When PtPdNi2Si2 in P3m1 is calculated with PBE, the volume is 13 Å³/atom.